DFT results

Within r²SCAN, RbRe3As2 in C2/m is found to have an atomic volume of 21.1 Å3/atom.

The (10-11) face of Al6MnSi2 in P-62m was studied in r²SCAN, where its surface energy σ equals 1.10 J/m2.

Within r2SCAN+rVV10, 1T-TiS2 is found to have a compression modulus of 42 GPa. As measured, it has a bulk modulus of 45.9 GPa.

Within r²SCAN, Y3PbN2 in P6_3/mmc is found to have a ΔEf of -1.51 eV per atom.

InMg2PN4 in Pmn2_1 was studied in HSE, where its net spin moment equals 0.00 μ_B/atom.

LaAu2 in Imma was studied in GGA-PBEsol, where its compression modulus equals 90 GPa.

Within GGA-PBEsol, Bi3Sr4 in I-43d is found to have a crystallographic density Dx of 6.42 g/cm³, a ΔE vs. competing phases of 21 meV atom⁻¹ and a total DOS at the Fermi energy of 0.82 per eV per atom.

Within r²SCAN, the (013) face of Sn2SrO3 in Pnma is found to have a surface energy σ of 0.40 J/m2.

Within HSE, Sn3Sr14As12 in R3 is found to have a computed band gap Eg of 1.48 eV.

Within RPBE, the (10-11) surface of BaZn2As2 in P-3m1 is found to have a RPBE-calculated hydrogen adsorption energy ΔE_H* of 1.06 eV.

wurtzite-stannite CdCu2SiSe4 was studied in an optimally tuned hybrid (PBE-based, with a spin-orbit correction), where its computed Eg,dir − Eg,fund (OT hybrid functional) equals 0.00 eV.

Within r²SCAN, the (100) face of RuScB2 in Pnma is found to have a WF of 3.06 eV.

Within r2SCAN+rVV10, the (102) face of CrTl2O4 in Pnma (no spin) is found to have a surface energy σ of 0.32 J/m2.

A neutral O vacancy in K2HgO2 in I4/mmm was studied in r²SCAN, where its ΔM_tot per vacancy equals 0.00 μB.

Within r²SCAN, PbAg3P7 in P2_1/m is found to have a shear elastic modulus of 29 GPa and a Young's modulus (Y) of 71 GPa.

Within r²SCAN, Au3Ni in P4/mmm is found to have a ΔEf of 0.06 eV per atom.

Zn8MoP8Se7S16 in Cm (start: HSE06) was studied in G0W0 from HSE06 (with r2SCAN's spin-orbit coupling added), where its lowest direct QP gap from one-shot GW on HSE06 with spin-orbit interaction included equals 1.61 eV and its minimum direct gap minus fundamental gap (G0W0 on HSE06, with spin-orbit coupling) equals 0.17 eV.

Ga2Co5Fe in P4/mmm was studied in r²SCAN, where its atomic volume equals 11.5 Å3/atom.

Within r²SCAN, the point defect Zn(i) in Cu5Ge2 in Cmcm (remark: with one Cu atom pushed out of its site) is found to have an insertion voltage for a single Zn atom of -0.09 V and a lattice volume expansion due to a single zinc interstitial of 15.8 Å³.

Ti2NaCl6 in P-31m was studied in r²SCAN (remark: the magnetic order is undecided), where its largest atomic magnetic moment equals 1.17 μB and its μ_0M_s equals 0.16 T.

Within r2SCAN+rVV10, the neutral point defect Vac(Ag) in Ag3KTe2 in C2/m (Ag-rich) is found to have a defect formation energy of 0.33 eV.

Sc3AsTe3 in P21/m was studied in r2SCAN+rVV10, where its ΔEf equals -1.44 eV per atom.

Within r²SCAN, SnRuSc in P-62m is found to have a ΔEf of -0.57 eV per atom.

CdGa2SnAs4 in I-42m was studied in r2SCAN+rVV10, where its computed band gap Eg equals 0.27 eV.